First-principles data

thermal atomic layer deposition of rhodium from [Rh(C₂H₄)₂(acac)] and Si₂H₆ on the Rh(211) surface (doses: 10 Pa for 2 s then 100 Pa for 10 s, with 5 s purges, acac: acetylacetonate) was studied in a mean-field microkinetic model on rev-vdW-DF2 (worse than guessing on published processes) (remark: this model missed its lab check; every site acts as a step edge in the model; the model has no sink for the precursor's carbon, so any that stays limits growth; saturation is unsure, as dense layers rebuild the surface; no growth of Rh, with solid Rh3Si4 favoured; that may be false, as this functional puts deposition too far uphill), where its net Rh growth per cycle (400 °C) equals 0.00 atoms/nm².